* CrFe2Te4 (space group No. 12): PBEsol mean distance from the Fe site to its 9 nearest neighbours 2.835 Å
* FeP2PdZr4 (space group No. 6): PBEsol mean distance from the Fe site to its 9 nearest neighbours 2.624 Å